r2SCAN+rVV10 gives NiCp2 adsorbed on Si(100)-(2×1), with one H on each dimer atom (coverage 0.85 per nm², intact) (remark: at best metastable, as a reacted form is lower in r2SCAN+rVV10) a shortest nonbonded Ni···H distance between adsorbate Ni and surface H of 3.27 Å.